Relaxed structures from a DFT study of a P vacancy near the interface of pseudomorphic In0.5Ga0.5P on GaAs(001)

They can include metastable forms and reference structures, such as a clean host or a free molecule. Learned potentials proposed many of the starting structures, and made any amorphous part.

A periodic cell (As48Ga76In20P47, charge -1), relaxed in r2SCAN:
191
Lattice="11.3359 0 0 0 11.3359 0 0 0 33.8213" pbc="T T T"
Ga 2.828 2.8 0.615
Ga 8.499 2.811 0.613
Ga 5.665 5.643 0.644
Ga 2.829 8.479 0.612
Ga 8.499 8.476 0.614
Ga 11.333 11.307 0.634
Ga 11.33 5.639 0.651
Ga 5.658 11.312 0.651
As 4.256 4.207 2.05
As 9.926 9.878 2.05
As 1.399 1.409 2.053
As 7.068 1.419 2.052
As 9.924 4.207 2.058
As 1.4 7.086 2.052
As 7.069 7.085 2.054
As 4.252 9.878 2.057
Ga 2.833 5.652 3.444
Ga 8.499 5.653 3.448
Ga 8.501 11.322 3.443
Ga 5.666 2.82 3.487
Ga 11.335 2.815 3.487
Ga 5.666 8.487 3.487
Ga 11.334 8.489 3.486
Ga 2.83 11.319 3.45
As 4.242 1.4 4.888
As 9.91 1.398 4.889
As 1.419 4.248 4.886
As 7.085 4.249 4.889
As 4.242 7.066 4.887
As 9.911 7.069 4.888
As 1.416 9.916 4.891
As 7.087 9.917 4.886
Ga 2.834 2.831 6.305
Ga 8.502 2.83 6.304
Ga 0.001 5.664 6.306
Ga 5.667 5.664 6.308
Ga 2.834 8.497 6.304
Ga 8.502 8.499 6.304
Ga -0.001 11.332 6.309
Ga 5.669 11.333 6.307
As 1.414 1.42 7.725
As 7.083 1.42 7.725
As 4.25 4.251 7.726
As 9.917 4.251 7.723
As 1.414 7.088 7.725
As 7.082 7.088 7.725
As 4.25 9.918 7.724
As 9.917 9.919 7.727
Ga 2.837 0.007 9.144
Ga 8.504 0.008 9.147
Ga 0.001 2.842 9.143
Ga 5.67 2.842 9.146
Ga 2.836 5.676 9.146
Ga 8.504 5.675 9.145
Ga 0.003 8.51 9.147
Ga 5.67 8.51 9.144
As 4.252 1.431 10.561
As 9.921 1.433 10.563
As 1.415 4.263 10.559
As 7.085 4.262 10.564
As 4.252 7.1 10.563
As 9.92 7.099 10.562
As 1.418 9.932 10.564
As 7.083 9.93 10.561
Ga 0.007 0.024 11.984
Ga 5.672 0.018 11.982
Ga 2.836 2.853 11.981
Ga 8.507 2.853 11.989
Ga 0.004 5.686 11.982
Ga 5.671 5.687 11.983
Ga 2.839 8.521 11.989
Ga 8.505 8.521 11.984
As 1.426 1.441 13.403
As 7.091 1.431 13.399
As 4.244 4.28 13.395
As 9.918 4.283 13.402
As 1.424 7.099 13.399
As 7.092 7.102 13.399
As 4.249 9.953 13.402
As 9.916 9.953 13.393
Ga 2.843 0.037 14.847
Ga 8.511 0.029 14.844
Ga 0.008 2.87 14.813
Ga 5.668 2.861 14.797
Ga 2.838 5.693 14.844
Ga 8.509 5.699 14.845
Ga 0.005 8.535 14.795
Ga 5.676 8.533 14.804
As 4.273 1.474 16.244
As 9.937 1.47 16.235
As 7.071 4.261 16.223
As 4.266 7.136 16.227
As 9.932 7.151 16.229
As 1.405 9.939 16.223
As 7.086 9.929 16.236
As 1.408 4.274 16.252
Ga 5.677 5.704 17.638
Ga 0.007 0.035 17.651
Ga 5.693 0.04 17.65
Ga 2.84 2.871 17.688
Ga 8.499 2.872 17.664
Ga 0.005 5.738 17.654
Ga 2.839 8.548 17.653
Ga 8.513 8.54 17.689
P 9.837 4.4 18.933
P 4.221 10.016 18.941
P 1.479 1.363 18.967
P 7.17 1.37 18.977
P 4.208 4.385 18.965
P 7.144 7.039 18.968
P 1.465 7.108 18.971
P 9.87 10.04 18.984
In 11.295 2.893 20.336
Ga 2.87 0.001 20.378
In 5.692 2.882 20.39
Ga 8.5 5.717 20.425
Ga 2.841 5.762 20.37
In 5.685 8.537 20.41
Ga 8.533 0.04 20.453
In 0.009 8.597 20.472
P 1.521 4.335 21.684
P 4.135 1.446 21.751
P 9.847 1.468 21.831
P 7.234 4.269 21.832
P 9.799 7.131 21.838
P 4.118 7.152 21.827
P 7.215 9.947 21.839
P 1.565 10.033 21.879
Ga 2.536 2.675 23.042
In 5.621 0.028 23.244
Ga 8.552 2.852 23.25
In 5.609 5.635 23.232
In 11.326 5.637 23.23
In 0.492 0.597 23.303
Ga 2.825 8.563 23.266
Ga 8.574 8.595 23.274
P 3.981 4.112 24.529
P 9.987 10.12 24.527
P 7.212 1.423 24.632
P 1.528 7.089 24.631
P 7.224 7.078 24.625
P 9.971 4.08 24.71
P 4.003 10.046 24.713
In 0.348 2.329 25.976
In 5.599 2.813 26
Ga 2.815 5.596 25.991
Ga 8.556 5.585 26.02
In 5.621 8.518 26.028
In 11.303 8.546 26.004
Ga 8.558 11.314 26.007
Ga 2.54 0.105 26.196
P 1.528 4.142 27.392
P 7.18 4.217 27.425
P 4.12 7.02 27.427
P 9.806 7.055 27.425
P 7.215 9.905 27.426
P 4.11 1.388 27.482
P 9.818 1.374 27.468
P 1.486 9.828 27.571
Ga 8.494 2.8 28.826
In 11.326 5.584 28.819
Ga 8.49 8.461 28.831
Ga 2.849 2.828 28.871
In 5.67 5.637 28.875
Ga 2.828 8.406 28.881
In 5.667 11.291 28.877
In 11.287 11.283 28.949
P 1.542 1.413 30.298
P 7.211 1.403 30.288
P 4.13 4.21 30.312
P 9.774 4.197 30.278
P 1.527 7.006 30.291
P 7.207 7.077 30.291
P 4.117 9.848 30.289
P 9.751 9.834 30.329
In 5.671 2.796 31.73
In 11.327 2.807 31.721
Ga 2.828 5.622 31.708
Ga 8.499 5.638 31.68
In 0 8.441 31.719
In 5.666 8.472 31.732
Ga 2.829 11.302 31.679
Ga 8.483 11.302 31.699
P 4.184 1.296 33.14
P 9.849 1.302 33.139
P 7.143 4.312 33.139
P 4.184 6.97 33.146
P 9.85 6.961 33.147
P 1.471 9.969 33.128
P 1.467 4.301 33.154
P 7.133 9.979 33.155

A periodic cell (As48Ga76In20P47, net moment 1 μB), relaxed in r2SCAN:
191
Lattice="11.3359 0 0 0 11.3359 0 0 0 33.8213" pbc="T T T"
Ga 2.84 2.801 0.615
Ga 8.501 2.806 0.609
Ga 0.002 5.641 0.647
Ga 5.67 5.637 0.638
Ga 2.834 8.469 0.609
Ga 8.507 8.473 0.611
Ga 0 11.297 0.636
Ga 5.67 11.31 0.647
As 1.404 1.407 2.041
As 7.072 1.418 2.049
As 4.262 4.207 2.047
As 9.927 4.207 2.045
As 1.404 7.084 2.049
As 7.071 7.082 2.043
As 4.259 9.874 2.044
As 9.928 9.874 2.049
Ga 2.836 5.651 3.445
Ga 8.502 5.651 3.444
Ga 2.834 11.316 3.445
Ga 8.503 11.32 3.445
Ga 0.001 2.813 3.481
Ga 5.669 2.818 3.488
Ga 0.001 8.485 3.488
Ga 5.669 8.484 3.483
As 4.242 1.398 4.883
As 9.912 1.399 4.884
As 1.418 4.246 4.881
As 7.087 4.249 4.885
As 4.243 7.068 4.884
As 9.91 7.067 4.884
As 1.419 9.916 4.886
As 7.086 9.916 4.883
Ga 2.833 2.829 6.303
Ga 8.502 2.83 6.303
Ga -0.001 5.663 6.305
Ga 5.667 5.664 6.307
Ga 2.834 8.498 6.304
Ga 8.501 8.498 6.303
Ga -0.001 11.332 6.307
Ga 5.667 11.331 6.307
As 1.412 1.421 7.724
As 7.08 1.421 7.723
As 4.247 4.252 7.723
As 9.915 4.252 7.724
As 1.411 7.089 7.723
As 7.08 7.089 7.724
As 4.247 9.92 7.724
As 9.915 9.92 7.723
Ga 2.832 0.009 9.146
Ga 8.5 0.009 9.145
Ga 5.666 2.843 9.145
Ga 11.334 2.843 9.144
Ga 2.832 5.677 9.144
Ga 8.499 5.676 9.145
Ga 5.666 8.51 9.144
Ga 11.334 8.511 9.145
As 4.245 1.435 10.564
As 9.914 1.434 10.563
As 1.41 4.265 10.561
As 7.078 4.265 10.564
As 4.246 7.102 10.563
As 9.913 7.102 10.563
As 1.41 9.934 10.566
As 7.078 9.932 10.562
Ga 5.665 0.02 11.981
Ga 11.333 0.025 11.987
Ga 2.829 2.858 11.985
Ga 8.499 2.855 11.986
Ga 5.664 5.69 11.984
Ga 11.333 5.689 11.981
Ga 2.832 8.523 11.987
Ga 8.498 8.523 11.986
As 1.414 1.446 13.407
As 7.083 1.434 13.401
As 4.237 4.287 13.403
As 9.907 4.288 13.401
As 1.415 7.104 13.401
As 7.082 7.106 13.405
As 4.241 9.955 13.402
As 9.904 9.955 13.402
Ga 2.833 0.039 14.842
Ga 8.495 0.032 14.848
Ga 5.662 2.864 14.799
Ga 11.329 2.877 14.811
Ga 2.828 5.702 14.847
Ga 8.498 5.701 14.844
Ga 5.663 8.537 14.806
Ga 11.332 8.536 14.797
As 4.26 1.477 16.243
As 9.92 1.478 16.24
As 7.065 4.263 16.232
As 9.923 7.149 16.236
As 4.25 7.15 16.241
As 1.396 9.944 16.227
As 7.063 9.937 16.249
As 1.394 4.282 16.253
Ga 11.332 0.044 17.641
Ga 5.661 5.706 17.632
Ga 5.664 0.046 17.661
Ga 2.824 2.874 17.675
Ga 8.489 2.874 17.677
Ga 11.33 5.738 17.662
Ga 8.502 8.545 17.679
Ga 2.823 8.564 17.67
P 1.468 1.371 18.971
P 7.14 1.376 18.993
P 4.184 4.384 18.959
P 9.855 4.378 18.96
P 7.13 7.042 18.959
P 1.449 7.115 18.99
P 4.174 10.055 18.985
P 9.863 10.052 18.974
Ga 2.816 0.05 20.441
Ga 8.524 0.044 20.431
In 5.633 2.873 20.395
In 11.321 2.873 20.379
Ga 2.823 5.748 20.366
Ga 8.495 5.711 20.389
In 5.663 8.549 20.376
In 0.007 8.634 20.468
P 1.539 4.322 21.744
P 4.069 1.492 21.849
P 9.836 1.45 21.847
P 7.208 4.274 21.788
P 9.779 7.149 21.793
P 4.104 7.155 21.8
P 7.206 9.944 21.811
P 1.506 10.081 21.962
In 5.668 0.068 23.2
Ga 8.514 2.873 23.2
In 5.66 5.703 23.188
In 11.31 5.688 23.179
Ga 2.787 8.525 23.233
Ga 8.51 8.542 23.232
Ga 2.722 2.92 23.252
In 0.101 0.303 23.536
P 7.241 1.419 24.626
P 9.873 4.192 24.624
P 4.146 4.264 24.61
P 1.535 7.066 24.63
P 7.244 7.063 24.618
P 4.153 9.914 24.623
P 9.823 9.947 24.622
In 0.221 2.465 25.607
In 5.681 2.826 26.002
Ga 2.829 5.616 26.035
Ga 8.543 5.606 26.029
In 11.305 8.466 26.018
In 5.698 8.442 26.059
Ga 8.527 11.315 26.061
Ga 3.049 11.023 26.329
P 1.498 4.064 27.282
P 9.886 1.423 27.369
P 4.154 1.387 27.453
P 7.211 4.225 27.45
P 4.13 7.028 27.458
P 9.812 7.027 27.458
P 1.489 9.826 27.536
P 7.212 9.895 27.463
Ga 2.797 2.798 28.83
Ga 8.55 2.791 28.803
In 0.017 5.519 28.79
In 11.301 0.009 28.903
In 5.678 5.626 28.899
Ga 2.843 8.403 28.906
Ga 8.511 8.457 28.857
In 5.691 11.282 28.927
P 1.55 1.405 30.297
P 7.245 1.416 30.272
P 4.112 4.176 30.268
P 9.797 4.181 30.278
P 1.522 6.986 30.26
P 7.218 7.073 30.296
P 4.116 9.849 30.302
P 9.793 9.856 30.291
In 0.002 2.801 31.736
In 5.675 2.795 31.713
Ga 2.835 5.609 31.688
Ga 8.514 5.63 31.68
In 0.008 8.437 31.703
In 5.676 8.464 31.744
Ga 2.833 11.299 31.696
Ga 8.505 11.299 31.689
P 4.196 1.297 33.131
P 9.857 1.295 33.136
P 1.479 4.302 33.145
P 7.146 4.307 33.124
P 4.184 6.956 33.13
P 9.86 6.962 33.133
P 1.473 9.958 33.121
P 7.148 9.98 33.14

A periodic cell (As48Ga76In20P47, charge +1), relaxed in r2SCAN:
191
Lattice="11.3359 0 0 0 11.3359 0 0 0 33.8213" pbc="T T T"
Ga 2.838 2.8 0.627
Ga 8.499 2.805 0.622
Ga 2.833 8.468 0.622
Ga 8.505 8.472 0.624
Ga -0.001 11.296 0.648
Ga 0 5.639 0.661
Ga 5.669 5.636 0.651
Ga 5.669 11.309 0.66
As 1.403 1.406 2.049
As 7.071 1.416 2.057
As 4.261 4.205 2.054
As 9.925 4.205 2.054
As 1.403 7.083 2.057
As 7.07 7.081 2.05
As 4.258 9.872 2.052
As 9.928 9.872 2.055
Ga 0 2.812 3.489
Ga 5.669 2.817 3.496
Ga 2.835 5.649 3.453
Ga 8.501 5.65 3.452
Ga 0.001 8.484 3.496
Ga 5.668 8.483 3.491
Ga 2.834 11.315 3.453
Ga 8.502 11.318 3.453
As 4.243 1.396 4.888
As 9.912 1.397 4.889
As 1.418 4.244 4.886
As 7.087 4.247 4.89
As 4.244 7.065 4.889
As 9.91 7.065 4.889
As 1.419 9.914 4.891
As 7.086 9.914 4.888
Ga 2.834 2.827 6.306
Ga 8.503 2.828 6.307
Ga 0 5.661 6.309
Ga 5.668 5.662 6.31
Ga 2.834 8.495 6.307
Ga 8.502 8.496 6.306
Ga 0 11.33 6.311
Ga 5.668 11.329 6.31
As 1.413 1.418 7.726
As 7.081 1.418 7.726
As 4.248 4.249 7.725
As 9.916 4.249 7.726
As 1.413 7.086 7.726
As 7.081 7.086 7.726
As 4.248 9.918 7.726
As 9.916 9.918 7.726
Ga 2.833 0.006 9.144
Ga 8.502 0.006 9.144
Ga 0 2.84 9.143
Ga 5.668 2.841 9.143
Ga 2.834 5.674 9.143
Ga 8.502 5.674 9.143
Ga 0 8.509 9.144
Ga 5.668 8.508 9.143
As 4.248 1.432 10.563
As 9.917 1.431 10.563
As 1.413 4.261 10.561
As 7.08 4.262 10.563
As 4.249 7.099 10.562
As 9.916 7.099 10.562
As 1.412 9.932 10.565
As 7.081 9.929 10.562
Ga -0.001 0.022 11.981
Ga 5.668 0.018 11.974
Ga 2.833 2.855 11.98
Ga 8.502 2.852 11.98
Ga 0 5.686 11.974
Ga 5.668 5.687 11.978
Ga 2.835 8.521 11.98
Ga 8.501 8.52 11.98
As 1.418 1.441 13.405
As 7.086 1.431 13.397
As 4.242 4.284 13.4
As 9.911 4.285 13.398
As 1.419 7.1 13.396
As 7.086 7.103 13.402
As 4.245 9.952 13.399
As 9.908 9.952 13.4
Ga 2.837 0.034 14.832
Ga 8.497 0.029 14.836
Ga 5.668 2.862 14.788
Ga 11.334 2.874 14.799
Ga 2.833 5.701 14.835
Ga 8.504 5.699 14.835
Ga -0.001 8.53 14.787
Ga 5.669 8.535 14.795
As 4.266 1.475 16.236
As 9.926 1.474 16.232
As 1.398 4.281 16.246
As 7.071 4.261 16.228
As 4.257 7.147 16.235
As 9.927 7.146 16.233
As 1.401 9.935 16.222
As 7.069 9.933 16.244
Ga 5.667 0.041 17.644
Ga 11.33 0.032 17.623
Ga -0.001 5.734 17.649
Ga 5.672 5.709 17.619
Ga 2.831 2.874 17.654
Ga 8.501 2.874 17.66
Ga 8.507 8.543 17.669
Ga 2.832 8.558 17.656
P 1.471 1.367 18.949
P 7.158 1.363 18.977
P 4.188 4.384 18.951
P 9.861 4.38 18.959
P 7.139 7.041 18.958
P 1.451 7.115 18.985
P 9.867 10.047 18.974
P 4.181 10.05 18.979
In 11.305 2.836 20.348
In 5.682 2.888 20.343
Ga 2.841 5.77 20.34
Ga 2.79 0.028 20.402
Ga 8.532 0.037 20.428
Ga 8.505 5.716 20.385
In 5.672 8.547 20.366
In 0.011 8.634 20.465
P 1.506 4.335 21.715
P 4.129 1.443 21.8
P 7.214 4.278 21.789
P 9.795 7.142 21.8
P 4.106 7.161 21.8
P 7.216 9.937 21.81
P 9.835 1.448 21.854
P 1.505 10.091 21.963
Ga 3.074 3.162 22.919
In 5.705 0.043 23.236
Ga 8.517 2.877 23.199
In 5.69 5.736 23.178
In 11.305 5.697 23.222
Ga 2.791 8.54 23.23
Ga 8.534 8.554 23.23
In 0.126 0.344 23.543
P 7.26 1.421 24.634
P 9.853 4.199 24.64
P 4.162 4.265 24.632
P 1.537 7.085 24.632
P 7.251 7.084 24.63
P 4.149 9.92 24.631
P 9.852 9.973 24.625
In 0.128 2.477 25.713
In 5.701 2.795 26.03
Ga 2.792 5.63 26.045
Ga 8.532 5.619 26.047
In 11.304 8.476 26.037
In 5.687 8.444 26.076
Ga 8.523 11.297 26.074
Ga 3.046 11.029 26.342
P 1.49 4.068 27.295
P 9.855 1.391 27.415
P 4.149 1.387 27.465
P 7.203 4.232 27.458
P 4.124 7.016 27.459
P 9.809 7.032 27.465
P 1.492 9.829 27.546
P 7.204 9.89 27.473
Ga 2.795 2.8 28.849
Ga 8.534 2.8 28.83
In 0.01 5.53 28.815
In 5.67 5.626 28.921
Ga 2.841 8.399 28.917
Ga 8.506 8.456 28.874
In 5.689 11.28 28.947
In 11.308 11.331 28.94
P 1.55 1.408 30.309
P 7.239 1.417 30.285
P 4.106 4.175 30.28
P 9.795 4.182 30.288
P 1.522 6.99 30.271
P 7.214 7.073 30.305
P 4.115 9.844 30.308
P 9.787 9.85 30.306
In 5.669 2.795 31.733
Ga 2.832 5.609 31.706
Ga 8.509 5.631 31.696
In 0.005 8.434 31.725
Ga 2.833 11.296 31.71
Ga 8.503 11.299 31.706
In 11.335 2.802 31.755
In 5.673 8.463 31.762
P 4.194 1.293 33.141
P 9.855 1.294 33.145
P 7.144 4.306 33.133
P 4.182 6.955 33.14
P 9.857 6.958 33.144
P 1.472 9.958 33.13
P 7.146 9.98 33.149
P 1.477 4.302 33.155

A periodic cell (As48Ga76In20P47, charge +1), relaxed in HSE06:
191
Lattice="11.3359 0 0 0 11.3359 0 0 0 33.8213" pbc="T T T"
Ga 2.833 2.801 0.615
Ga 8.495 2.807 0.609
Ga 5.665 5.638 0.637
Ga 11.332 5.64 0.647
Ga 2.829 8.47 0.609
Ga 8.501 8.473 0.611
Ga 5.664 11.31 0.647
Ga 11.332 11.298 0.635
As 1.4 1.406 2.038
As 7.068 1.417 2.045
As 4.257 4.207 2.043
As 9.921 4.207 2.043
As 1.4 7.083 2.045
As 7.067 7.082 2.039
As 4.253 9.874 2.041
As 9.924 9.874 2.044
Ga 2.832 5.65 3.444
Ga 8.497 5.651 3.444
Ga 2.83 11.316 3.444
Ga 8.499 11.319 3.444
Ga 5.665 2.818 3.486
Ga 11.332 2.813 3.479
Ga 5.664 8.484 3.482
Ga 11.333 8.485 3.486
As 4.239 1.398 4.882
As 9.908 1.398 4.882
As 1.414 4.245 4.879
As 7.083 4.248 4.883
As 4.24 7.066 4.882
As 9.907 7.066 4.882
As 1.415 9.915 4.884
As 7.082 9.915 4.881
Ga 2.83 2.829 6.301
Ga 8.499 2.829 6.302
Ga 5.664 5.663 6.305
Ga 11.332 5.662 6.304
Ga 2.831 8.497 6.302
Ga 8.498 8.497 6.301
Ga 5.664 11.331 6.305
Ga 11.332 11.331 6.306
As 1.409 1.419 7.723
As 7.078 1.42 7.723
As 4.244 4.251 7.723
As 9.913 4.251 7.723
As 1.409 7.088 7.723
As 7.077 7.088 7.723
As 4.244 9.919 7.724
As 9.913 9.919 7.723
Ga 2.829 0.007 9.143
Ga 8.499 0.007 9.143
Ga 5.664 2.842 9.142
Ga 11.332 2.841 9.142
Ga 2.83 5.676 9.142
Ga 8.498 5.675 9.143
Ga 5.664 8.509 9.142
Ga 11.332 8.51 9.143
As 4.244 1.433 10.565
As 9.913 1.432 10.565
As 1.409 4.263 10.563
As 7.077 4.263 10.565
As 4.245 7.1 10.565
As 9.912 7.1 10.564
As 1.408 9.933 10.567
As 7.077 9.93 10.563
Ga 5.664 0.019 11.978
Ga 11.332 0.023 11.985
Ga 2.83 2.856 11.983
Ga 8.498 2.853 11.984
Ga 5.664 5.688 11.982
Ga 11.332 5.687 11.978
Ga 2.831 8.522 11.984
Ga 8.497 8.521 11.984
As 1.415 1.443 13.41
As 7.083 1.433 13.403
As 4.238 4.285 13.407
As 9.907 4.286 13.405
As 1.415 7.101 13.403
As 7.082 7.104 13.408
As 4.241 9.953 13.405
As 9.904 9.953 13.407
Ga 2.833 0.035 14.839
Ga 8.493 0.03 14.844
Ga 5.664 2.863 14.796
Ga 11.331 2.875 14.808
Ga 2.829 5.701 14.843
Ga 8.5 5.7 14.841
Ga 5.665 8.536 14.804
Ga 11.332 8.531 14.796
As 4.261 1.474 16.246
As 9.922 1.474 16.242
As 7.068 4.263 16.238
As 4.252 7.146 16.246
As 9.923 7.146 16.244
As 1.398 9.938 16.233
As 1.395 4.283 16.257
As 7.065 9.934 16.255
Ga 11.326 0.033 17.636
Ga 5.669 5.71 17.631
Ga 5.662 0.042 17.656
Ga 2.827 2.875 17.665
Ga 8.498 2.875 17.67
Ga 11.332 5.735 17.663
Ga 8.504 8.544 17.681
Ga 2.828 8.558 17.668
P 1.466 1.371 18.963
P 7.153 1.367 18.989
P 4.187 4.381 18.965
P 9.859 4.377 18.973
P 7.133 7.045 18.972
P 1.445 7.119 19
P 4.179 10.047 18.993
P 9.865 10.044 18.988
Ga 2.785 0.028 20.413
Ga 8.527 0.038 20.437
In 11.301 2.836 20.358
In 5.681 2.888 20.351
Ga 8.502 5.717 20.396
Ga 2.838 5.77 20.35
In 5.668 8.547 20.376
In 0.009 8.636 20.477
P 1.495 4.335 21.725
P 4.132 1.442 21.805
P 7.204 4.281 21.797
P 9.797 7.144 21.809
P 4.108 7.161 21.81
P 7.206 9.939 21.817
P 9.834 1.449 21.861
P 1.495 10.094 21.974
Ga 3.075 3.166 22.921
In 5.7 0.044 23.24
Ga 8.512 2.879 23.203
In 5.689 5.739 23.185
In 11.3 5.699 23.228
Ga 2.787 8.54 23.233
Ga 8.53 8.556 23.236
In 0.113 0.342 23.544
P 7.251 1.421 24.637
P 9.852 4.2 24.641
P 4.166 4.271 24.637
P 1.529 7.085 24.635
P 7.244 7.085 24.634
P 4.152 9.917 24.631
P 9.851 9.974 24.63
In 0.115 2.482 25.717
In 5.697 2.796 26.029
Ga 2.788 5.632 26.047
Ga 8.528 5.619 26.046
In 11.299 8.476 26.036
In 5.684 8.445 26.073
Ga 8.517 11.297 26.076
Ga 3.048 11.027 26.343
P 1.482 4.068 27.291
P 9.852 1.392 27.413
P 4.151 1.392 27.465
P 7.194 4.233 27.455
P 4.124 7.02 27.456
P 9.809 7.033 27.462
P 1.482 9.831 27.542
P 7.194 9.89 27.471
Ga 2.79 2.803 28.845
Ga 8.529 2.801 28.826
In 0.007 5.531 28.806
In 5.666 5.628 28.913
Ga 2.837 8.402 28.912
Ga 8.503 8.457 28.869
In 5.686 11.283 28.94
In 11.304 11.333 28.933
P 1.54 1.408 30.3
P 7.229 1.416 30.278
P 4.108 4.179 30.272
P 9.796 4.185 30.279
P 1.512 6.99 30.261
P 7.204 7.072 30.296
P 4.117 9.848 30.299
P 9.788 9.853 30.298
In 5.665 2.797 31.721
In 11.33 2.803 31.742
Ga 2.827 5.612 31.694
Ga 8.505 5.632 31.685
In 0.001 8.436 31.712
In 5.67 8.465 31.749
Ga 2.829 11.298 31.7
Ga 8.499 11.3 31.696
P 4.191 1.299 33.127
P 9.854 1.299 33.131
P 1.47 4.3 33.14
P 7.138 4.304 33.119
P 4.181 6.961 33.125
P 9.855 6.964 33.129
P 1.466 9.956 33.115
P 7.14 9.977 33.135

A periodic cell (As48Ga76In20P47, net moment 1 μB), relaxed in HSE06:
191
Lattice="11.3359 0 0 0 11.3359 0 0 0 33.8213" pbc="T T T"
Ga 2.837 2.803 0.604
Ga 8.499 2.808 0.597
Ga 0.001 5.642 0.634
Ga 5.669 5.638 0.626
Ga 2.833 8.471 0.597
Ga 8.505 8.474 0.6
Ga 5.668 11.312 0.634
Ga 11.335 11.299 0.624
As 1.403 1.407 2.032
As 7.071 1.418 2.038
As 4.26 4.209 2.037
As 9.924 4.209 2.035
As 1.404 7.084 2.039
As 7.071 7.083 2.033
As 4.257 9.876 2.034
As 9.926 9.876 2.038
Ga 2.835 5.652 3.437
Ga 8.501 5.652 3.436
Ga 2.833 11.318 3.437
Ga 8.502 11.321 3.437
Ga 0 2.815 3.472
Ga 5.668 2.82 3.479
Ga 0 8.486 3.479
Ga 5.667 8.486 3.474
As 4.241 1.4 4.878
As 9.91 1.4 4.878
As 1.417 4.247 4.875
As 7.086 4.25 4.879
As 4.242 7.069 4.878
As 9.909 7.068 4.878
As 1.418 9.917 4.88
As 7.085 9.917 4.877
Ga 2.832 2.831 6.298
Ga 8.501 2.831 6.299
Ga 5.667 5.666 6.303
Ga 11.334 5.664 6.301
Ga 2.833 8.499 6.3
Ga 8.5 8.499 6.299
Ga 5.666 11.333 6.302
Ga 11.335 11.333 6.303
As 1.411 1.422 7.722
As 7.079 1.422 7.722
As 4.246 4.253 7.721
As 9.914 4.253 7.722
As 1.411 7.09 7.721
As 7.079 7.09 7.722
As 4.246 9.922 7.723
As 9.914 9.921 7.722
Ga 2.831 0.01 9.146
Ga 8.5 0.01 9.145
Ga 5.665 2.844 9.145
Ga 11.333 2.844 9.144
Ga 2.832 5.679 9.144
Ga 8.499 5.678 9.145
Ga 5.665 8.512 9.144
Ga 11.334 8.513 9.146
As 4.245 1.436 10.566
As 9.914 1.436 10.566
As 1.41 4.267 10.563
As 7.077 4.266 10.567
As 4.245 7.103 10.566
As 9.913 7.104 10.566
As 1.409 9.936 10.569
As 7.078 9.934 10.564
Ga 5.665 0.022 11.985
Ga 11.333 0.027 11.991
Ga 2.829 2.859 11.989
Ga 8.499 2.856 11.991
Ga 5.664 5.691 11.989
Ga 11.333 5.691 11.985
Ga 2.831 8.525 11.991
Ga 8.497 8.525 11.99
As 1.414 1.448 13.414
As 7.083 1.436 13.408
As 4.237 4.288 13.41
As 9.907 4.289 13.408
As 1.415 7.105 13.408
As 7.082 7.108 13.411
As 4.241 9.957 13.409
As 9.904 9.957 13.409
Ga 2.833 0.041 14.849
Ga 5.662 2.866 14.808
Ga 11.33 2.879 14.82
Ga 5.664 8.539 14.816
Ga 11.332 8.538 14.807
Ga 8.495 0.034 14.856
Ga 2.828 5.704 14.855
Ga 8.499 5.702 14.851
As 7.066 4.266 16.243
As 9.922 7.15 16.247
As 1.397 9.946 16.238
As 4.259 1.478 16.254
As 9.921 1.478 16.251
As 1.395 4.285 16.265
As 4.249 7.151 16.252
As 7.064 9.94 16.26
Ga 5.662 5.708 17.644
Ga 5.664 0.048 17.674
Ga 11.333 0.046 17.655
Ga 2.824 2.876 17.687
Ga 8.491 2.876 17.688
Ga 11.331 5.741 17.675
Ga 8.502 8.547 17.692
Ga 2.823 8.565 17.682
P 1.467 1.375 18.986
P 7.14 1.381 19.006
P 4.186 4.383 18.973
P 9.858 4.377 18.973
P 7.129 7.048 18.973
P 1.447 7.121 19.005
P 9.865 10.05 18.989
P 4.176 10.054 18.999
Ga 8.524 0.046 20.442
In 5.637 2.875 20.402
In 11.322 2.875 20.389
Ga 2.823 5.749 20.377
Ga 8.496 5.714 20.4
In 5.662 8.551 20.386
Ga 2.817 0.051 20.452
In 0.009 8.638 20.481
P 1.536 4.321 21.753
P 7.202 4.278 21.796
P 9.787 7.149 21.803
P 4.109 7.157 21.809
P 7.202 9.945 21.819
P 4.082 1.492 21.853
P 9.841 1.454 21.855
P 1.5 10.088 21.975
In 5.67 0.068 23.205
Ga 8.512 2.875 23.204
In 5.66 5.706 23.193
In 11.312 5.687 23.185
Ga 2.785 8.527 23.237
Ga 8.51 8.542 23.237
Ga 2.728 2.915 23.254
In 0.097 0.31 23.542
P 7.237 1.42 24.63
P 9.873 4.195 24.626
P 4.151 4.266 24.612
P 1.53 7.067 24.633
P 7.239 7.065 24.621
P 4.16 9.914 24.623
P 9.827 9.951 24.625
In 0.196 2.469 25.622
In 5.682 2.829 26.001
Ga 2.827 5.616 26.034
Ga 8.54 5.61 26.029
In 11.303 8.468 26.016
In 5.696 8.442 26.058
Ga 8.524 11.314 26.062
Ga 3.051 11.025 26.329
P 1.492 4.062 27.278
P 9.881 1.42 27.376
P 7.205 4.227 27.449
P 4.159 1.392 27.452
P 4.131 7.03 27.455
P 9.815 7.029 27.455
P 1.482 9.829 27.532
P 7.204 9.894 27.462
Ga 2.795 2.8 28.826
Ga 8.544 2.792 28.803
In 0.015 5.52 28.782
In 11.3 0.009 28.899
In 5.675 5.628 28.891
Ga 2.84 8.405 28.9
Ga 8.509 8.458 28.853
In 5.689 11.284 28.92
P 1.543 1.405 30.289
P 7.235 1.415 30.267
P 4.115 4.18 30.261
P 9.801 4.184 30.27
P 1.514 6.986 30.251
P 7.21 7.073 30.288
P 4.12 9.852 30.293
P 9.796 9.858 30.284
In 0 2.803 31.725
In 5.671 2.797 31.703
Ga 2.833 5.611 31.678
Ga 8.511 5.631 31.67
In 0.006 8.437 31.692
In 5.674 8.466 31.732
Ga 2.832 11.3 31.687
Ga 8.503 11.3 31.68
P 4.195 1.302 33.119
P 9.858 1.3 33.123
P 1.475 4.3 33.132
P 7.142 4.304 33.11
P 4.185 6.962 33.116
P 9.86 6.966 33.12
P 1.468 9.955 33.108
P 7.144 9.977 33.127
